Computed values

## CaZnGe [P-6m2], neutral Zn vacancy (site 1 of 2), 36-atom cell, from the pure elements
HSE06 results
remark: doubtful: it includes the strain energy of another functional's geometry
defect formation enthalpy ΔHf: 1.30 eV

## Ti-Al compound TiAl₃, (111) slab, around 11 angstroms thick, outermost aluminum swapped out for iridium
PBEsol results
D(E) averaged from about 0.2 eV below to about 0.2 eV above EF: 0.736 states/eV per atom

## Cd3Pb2Sn3S8 [Pmm2]
SCAN+rVV10 results
remark: doubtful: it includes the strain energy of another functional's geometry
alloy formation enthalpy from the Pmm2 parent compounds Pb₅Sn₃S₈ and Cd₅Sn₃S₈: 31.48 meV per atom

## BaNiCu2 [R-3m]
r2SCAN+rVV10 results
ΔHf: 0.03 eV/atom

## W-Rh-Pt-Ni compound WRhPtNi [I4̄m2, No. 119], (100) face, 9.5 Å slab
vdW-DF results
D(E) averaged from about 0.2 eV below to about 0.2 eV above EF: 1.031 states/eV per atom

## Sc-Ru-Co compound Sc₃Ru₂Co [C2/m, No. 12], Mo_Ru, 1 out of 8
optB86b-vdW results
D(E) averaged from about 0.4 eV below to about 0.4 eV above EF: 0.736 states/eV per atom

## Y5Ru4Ga [P4/mmm], neutral Y vacancy (14-fold site), 40-atom cell
r2SCAN+SOC results
remark: doubtful: a label or description may not fit the structure that was computed
D(E) averaged from about 0.4 eV below to about 0.4 eV above EF: 0.678 states/eV per atom

## Pt-Pd-Cu compound Pt₂Pd₉Cu [P4/mmm, No. 123], Cd_Pd (site 4 of 4), 5.56% Cd-doped
r2SCAN results
a-axis length: 3.892 Å
lattice constant c: 11.76 Å
mean distance between the dopant and its 12 nearest neighbours: 2.775 Å
ΔV_atom/V_atom: 0.996 %

## AsNbO₄ [P1̄, No. 2]
rVV10 results
remark: without LO-TO splitting
maximum zone-center phonon frequency (no LO-TO splitting): 809 cm⁻¹

## orthorhombic Bi₂SiO₅ [Cmc2₁, No. 36], Sb_Si, 1 out of 4
HSE06 results
a-axis length: 15.36 Å
cell parameter along the b axis: 5.548 Å
lattice constant c: 5.678 Å
mean distance between the dopant and its 4 nearest neighbours: 1.957 Å
ΔV_atom/V_atom: 7.420 %

## BaPdS₂ (barium palladium sulfide), (110) slab, around 11 angstroms thick, outermost barium swapped out for calcium
HSE06 results
electron affinity: 3.51 eV

## stannite Cu₂ZnSnS₄, Mo_Zn, 1 out of 5
mBEEF results
remark: doubtful: the moment doesn't fit the electron count, so bands are partly filled on this k-mesh
net spin magnetic moment per cell: 1.111 Bohr magnetons
largest local spin magnetic moment μ_spin: 0.878 Bohr magnetons

## CaNi3CuAg [Amm2]
r2SCAN results
D(E) averaged from about 0.4 eV below to about 0.4 eV above EF: 0.965 states/eV per atom
alloy formation enthalpy from the P6/mmm parent compounds CaNi₃Cu₂ and CaNi₃Ag₂: 17.76 meV per atom

## B11 TiAu, Co_Ti, 1 out of 16
PBEsol results
D(E) averaged from about 0.4 eV below to about 0.4 eV above EF: 0.689 states/eV per atom
net spin magnetic moment per cell: 0.000 Bohr magnetons
largest local spin magnetic moment μ_spin: 0.000 Bohr magnetons

## TiSnTaS6 [Cm], sheet, 2 layers
r2SCAN+D3(BJ) results
energy of cleavage: 0.39 J/m²

## CrMn2Al [P4/mmm]
PBEsol+DMFT results
maximum PM-phase persistent d-shell moment: 2.923 Bohr magnetons
highest instantaneous on-site magnetic moment of the d electrons: 3.298 Bohr magnetons

## Sc₄TiAs₅ (scandium titanium arsenide) [I4/m, No. 87], (100) face, 8.4 Å slab
r2SCAN results
vacuum work function: 4.01 eV

## Ti-Ni compound Ti₂Ni [Fd3̄m, No. 227], Nb_Ti (6-fold site), 1 out of 16
PET-OMat-S (machine-learned potential) results
ΔE_sub: 0.59 eV

## VGeO₄(110) surface [I4₁md, No. 109], 6.6 Å slab
LDA+U results
electron affinity: 5.69 eV

## TaRu3Ge2 [P4/mmm], (101) surface, 11.4 Å film
LDA results
remark: doubtful: it includes the strain energy of another functional's geometry
specific surface energy: 2.31 J/m²

## YHfP₂ (yttrium hafnium phosphide) [R3̄m, No. 166]
WC results
D(E) averaged from about 0.2 eV below to about 0.2 eV above EF: 0.357 states/eV per atom
⟨vF⟩: 6.773 10⁵ m/s

## Sc₄InS₂ (scandium indium sulfide) [P2₁/m, No. 11], Se_S, 1 out of 8
r2SCAN results
D(E) averaged from about 0.4 eV below to about 0.4 eV above EF: 0.609 states/eV per atom

## Ni-Cu-Al compound Ni₃CuAl₂ [P4/mmm, No. 123]
TM results
D(E) averaged from about 0.4 eV below to about 0.4 eV above EF: 0.481 states/eV per atom

## Y-Pt-Al compound Y₂PtAl [P4/mmm, No. 123]
PBEsol results
remark: without LO-TO splitting
maximum zone-center phonon frequency (no LO-TO splitting): 236 cm⁻¹